crystal  space group  theory  remark  result  expt.
CuInSnSe4  I-4  r2SCAN+rVV10  -  κ_lat along the a axis at 300 K from the phonon Boltzmann equation in r2SCAN 3.44 W m-1 K-1; phonon thermal conductivity along b at 300 K from r²SCAN Boltzmann transport calculations 3.44 W m-1 K-1; lattice thermal conductivity along [001] at 300 K obtained by solving the BTE with r2SCAN force constants 4.81 W m-1 K-1; Λ at κ_cum/κ_L = 0.5 (r2SCAN phonon BTE, 300 K) 63.7 nm; r2SCAN-BTE orientationally averaged lattice thermal conductivity at 300 K in the isotopically pure limit 3.96 W m-1 K-1; Γ_4ph/Γ_total of heat-carrying phonons at 300 K (r2SCAN, BTE) 14.3 %  -
hexagonal LiBaP  P63/mmc, No. 194  r2SCAN  -  κ_lat along the a axis at 300 K from the phonon Boltzmann equation in r2SCAN 3.15 W m-1 K-1; phonon thermal conductivity along b at 300 K from r²SCAN Boltzmann transport calculations 3.15 W m-1 K-1; lattice thermal conductivity along [001] at 300 K obtained by solving the BTE with r2SCAN force constants 2.86 W m-1 K-1; Λ at κ_cum/κ_L = 0.5 (r2SCAN phonon BTE, 300 K) 44.0 nm; r2SCAN-BTE orientationally averaged lattice thermal conductivity at 300 K in the isotopically pure limit 3.08 W m-1 K-1; Γ_4ph/Γ_total of heat-carrying phonons at 300 K (r2SCAN, BTE) 7.6 %  -
rock-salt YN  Fm-3m  r2SCAN  -  κ_lat along the a axis at 300 K from the phonon Boltzmann equation in r2SCAN 21.26 W m-1 K-1; phonon thermal conductivity along b at 300 K from r²SCAN Boltzmann transport calculations 21.26 W m-1 K-1; lattice thermal conductivity along [001] at 300 K obtained by solving the BTE with r2SCAN force constants 21.26 W m-1 K-1; Λ at κ_cum/κ_L = 0.5 (r2SCAN phonon BTE, 300 K) 36.4 nm; r2SCAN-BTE orientationally averaged lattice thermal conductivity at 300 K in the isotopically pure limit 21.26 W m-1 K-1; Γ_4ph/Γ_total of heat-carrying phonons at 300 K (r2SCAN, BTE) 7.6 %  -
tetragonal AgCuHgSnTe4  I-4, No. 82  r2SCAN+rVV10  without scattering by electrons  κ_lat along the a axis at 300 K from the phonon Boltzmann equation in r2SCAN 1.38 W m-1 K-1; phonon thermal conductivity along b at 300 K from r²SCAN Boltzmann transport calculations 1.38 W m-1 K-1; lattice thermal conductivity along [001] at 300 K obtained by solving the BTE with r2SCAN force constants 1.31 W m-1 K-1; r2SCAN-BTE orientationally averaged lattice thermal conductivity at 300 K in the isotopically pure limit 1.36 W m-1 K-1; max. principal κ_L (300 K, BTE, r2SCAN) 1.38 W m-1 K-1  -
orthorhombic BaY2S4  Pnma, No. 62  r2SCAN  -  κ_lat along the a axis at 300 K from the phonon Boltzmann equation in r2SCAN 2.34 W m-1 K-1; phonon thermal conductivity along b at 300 K from r²SCAN Boltzmann transport calculations 4.77 W m-1 K-1; lattice thermal conductivity along [001] at 300 K obtained by solving the BTE with r2SCAN force constants 2.31 W m-1 K-1; Λ at κ_cum/κ_L = 0.5 (r2SCAN phonon BTE, 300 K) 40.8 nm; r2SCAN-BTE orientationally averaged lattice thermal conductivity at 300 K in the isotopically pure limit 3.16 W m-1 K-1; Γ_4ph/Γ_total of heat-carrying phonons at 300 K (r2SCAN, BTE) 4.3 %  -
rhombohedral Zn4Se3S  R3m, No. 160  r2SCAN+rVV10  -  κ_lat along the a axis at 300 K from the phonon Boltzmann equation in r2SCAN 16.91 W m-1 K-1; phonon thermal conductivity along b at 300 K from r²SCAN Boltzmann transport calculations 16.91 W m-1 K-1; lattice thermal conductivity along [001] at 300 K obtained by solving the BTE with r2SCAN force constants 15.01 W m-1 K-1; Λ at κ_cum/κ_L = 0.5 (r2SCAN phonon BTE, 300 K) 238.8 nm; r2SCAN-BTE orientationally averaged lattice thermal conductivity at 300 K in the isotopically pure limit 16.96 W m-1 K-1; Γ_4ph/Γ_total of heat-carrying phonons at 300 K (r2SCAN, BTE) 17.0 %  -
monoclinic In2Te2Se  Cc, No. 9  r2SCAN+rVV10  -  κ_lat along the a axis at 300 K from the phonon Boltzmann equation in r2SCAN 2.07 W m-1 K-1; phonon thermal conductivity along b at 300 K from r²SCAN Boltzmann transport calculations 1.33 W m-1 K-1; lattice thermal conductivity along [001] at 300 K obtained by solving the BTE with r2SCAN force constants 2.08 W m-1 K-1; Λ at κ_cum/κ_L = 0.5 (r2SCAN phonon BTE, 300 K) 46.1 nm; r2SCAN-BTE orientationally averaged lattice thermal conductivity at 300 K in the isotopically pure limit 1.79 W m-1 K-1; Γ_4ph/Γ_total of heat-carrying phonons at 300 K (r2SCAN, BTE) 20.7 %  -
orthorhombic LiSrSb  Pnma, No. 62  r2SCAN+rVV10  -  κ_lat along the a axis at 300 K from the phonon Boltzmann equation in r2SCAN 3.35 W m-1 K-1; phonon thermal conductivity along b at 300 K from r²SCAN Boltzmann transport calculations 4.33 W m-1 K-1; lattice thermal conductivity along [001] at 300 K obtained by solving the BTE with r2SCAN force constants 2.70 W m-1 K-1; Λ at κ_cum/κ_L = 0.5 (r2SCAN phonon BTE, 300 K) 25.6 nm; r2SCAN-BTE orientationally averaged lattice thermal conductivity at 300 K in the isotopically pure limit 3.50 W m-1 K-1; Γ_4ph/Γ_total of heat-carrying phonons at 300 K (r2SCAN, BTE) 20.3 %  -
monoclinic SrGa4O7  C2/c, No. 15  r2SCAN  -  κ_lat along the a axis at 300 K from the phonon Boltzmann equation in r2SCAN 4.38 W m-1 K-1; phonon thermal conductivity along b at 300 K from r²SCAN Boltzmann transport calculations 3.84 W m-1 K-1; lattice thermal conductivity along [001] at 300 K obtained by solving the BTE with r2SCAN force constants 6.34 W m-1 K-1; Λ at κ_cum/κ_L = 0.5 (r2SCAN phonon BTE, 300 K) 36.0 nm; r2SCAN-BTE orientationally averaged lattice thermal conductivity at 300 K in the isotopically pure limit 4.89 W m-1 K-1; Γ_4ph/Γ_total of heat-carrying phonons at 300 K (r2SCAN, BTE) 12.2 %  -
trigonal RbGeIO6  P312, No. 149  r2SCAN  -  κ_lat along the a axis at 300 K from the phonon Boltzmann equation in r2SCAN 8.51 W m-1 K-1; phonon thermal conductivity along b at 300 K from r²SCAN Boltzmann transport calculations 8.51 W m-1 K-1; lattice thermal conductivity along [001] at 300 K obtained by solving the BTE with r2SCAN force constants 1.39 W m-1 K-1; Λ at κ_cum/κ_L = 0.5 (r2SCAN phonon BTE, 300 K) 18.5 nm; r2SCAN-BTE orientationally averaged lattice thermal conductivity at 300 K in the isotopically pure limit 6.23 W m-1 K-1; Γ_4ph/Γ_total of heat-carrying phonons at 300 K (r2SCAN, BTE) 11.1 %  -
rhombohedral Zn2SeS  R3m, No. 160  r2SCAN  -  κ_lat along the a axis at 300 K from the phonon Boltzmann equation in r2SCAN 17.76 W m-1 K-1; phonon thermal conductivity along b at 300 K from r²SCAN Boltzmann transport calculations 17.76 W m-1 K-1; lattice thermal conductivity along [001] at 300 K obtained by solving the BTE with r2SCAN force constants 16.69 W m-1 K-1; Λ at κ_cum/κ_L = 0.5 (r2SCAN phonon BTE, 300 K) 214.1 nm; r2SCAN-BTE orientationally averaged lattice thermal conductivity at 300 K in the isotopically pure limit 18.29 W m-1 K-1; Γ_4ph/Γ_total of heat-carrying phonons at 300 K (r2SCAN, BTE) 13.0 %  -
M'-lutetium tantalate  P2/c, No. 13  r2SCAN  -  κ_lat along the a axis at 300 K from the phonon Boltzmann equation in r2SCAN 5.57 W m-1 K-1; phonon thermal conductivity along b at 300 K from r²SCAN Boltzmann transport calculations 2.98 W m-1 K-1; lattice thermal conductivity along [001] at 300 K obtained by solving the BTE with r2SCAN force constants 5.83 W m-1 K-1; Λ at κ_cum/κ_L = 0.5 (r2SCAN phonon BTE, 300 K) 12.4 nm; r2SCAN-BTE orientationally averaged lattice thermal conductivity at 300 K in the isotopically pure limit 4.82 W m-1 K-1; Γ_4ph/Γ_total of heat-carrying phonons at 300 K (r2SCAN, BTE) 8.0 %  -
orthorhombic Ag4Bi2O5  Pnna, No. 52  r2SCAN  -  κ_lat along the a axis at 300 K from the phonon Boltzmann equation in r2SCAN 1.15 W m-1 K-1; phonon thermal conductivity along b at 300 K from r²SCAN Boltzmann transport calculations 0.77 W m-1 K-1; lattice thermal conductivity along [001] at 300 K obtained by solving the BTE with r2SCAN force constants 0.78 W m-1 K-1; Λ at κ_cum/κ_L = 0.5 (r2SCAN phonon BTE, 300 K) 7.7 nm; r2SCAN-BTE orientationally averaged lattice thermal conductivity at 300 K in the isotopically pure limit 0.90 W m-1 K-1; Γ_4ph/Γ_total of heat-carrying phonons at 300 K (r2SCAN, BTE) 18.0 %  -
chalcopyrite AGSe  I-42d, No. 122  r2SCAN  -  κ_lat along the a axis at 300 K from the phonon Boltzmann equation in r2SCAN 0.85 W m-1 K-1; phonon thermal conductivity along b at 300 K from r²SCAN Boltzmann transport calculations 0.85 W m-1 K-1; lattice thermal conductivity along [001] at 300 K obtained by solving the BTE with r2SCAN force constants 0.74 W m-1 K-1; Λ at κ_cum/κ_L = 0.5 (r2SCAN phonon BTE, 300 K) 7.5 nm; r2SCAN-BTE orientationally averaged lattice thermal conductivity at 300 K in the isotopically pure limit 0.82 W m-1 K-1; proportion of the scattering of heat-conducting phonons due to four-phonon processes at 300 K with the r²SCAN meta-GGA 35.4 %  thermal conductivity 1.1 W/(m K) (single crystal, in the basal plane), thermal conductivity 1 W/(m K) (single crystal, along c)
monoclinic BaPd2S4  P21/m, No. 11  r2SCAN  -  κ_lat along the a axis at 300 K from the phonon Boltzmann equation in r2SCAN 2.66 W m-1 K-1; phonon thermal conductivity along b at 300 K from r²SCAN Boltzmann transport calculations 3.69 W m-1 K-1; lattice thermal conductivity along [001] at 300 K obtained by solving the BTE with r2SCAN force constants 2.18 W m-1 K-1; Λ at κ_cum/κ_L = 0.5 (r2SCAN phonon BTE, 300 K) 29.5 nm; r2SCAN-BTE orientationally averaged lattice thermal conductivity at 300 K in the isotopically pure limit 2.86 W m-1 K-1; Γ_4ph/Γ_total of heat-carrying phonons at 300 K (r2SCAN, BTE) 7.6 %  -
tetragonal In2SbP  I-42d, No. 122  r2SCAN+rVV10  -  κ_lat along the a axis at 300 K from the phonon Boltzmann equation in r2SCAN 13.57 W m-1 K-1; phonon thermal conductivity along b at 300 K from r²SCAN Boltzmann transport calculations 13.57 W m-1 K-1; lattice thermal conductivity along [001] at 300 K obtained by solving the BTE with r2SCAN force constants 12.81 W m-1 K-1; Λ at κ_cum/κ_L = 0.5 (r2SCAN phonon BTE, 300 K) 387.4 nm; r2SCAN-BTE orientationally averaged lattice thermal conductivity at 300 K in the isotopically pure limit 13.36 W m-1 K-1; Γ_4ph/Γ_total of heat-carrying phonons at 300 K (r2SCAN, BTE) 16.9 %  -